{"formula": "gaseous WO2H(OiPr)", "case": "name: hydrido(isopropoxo)dioxotungsten", "xc": "ωB97X-D3(BJ)", "largest oxygen–tungsten–oxygen bond angle [°]": 114}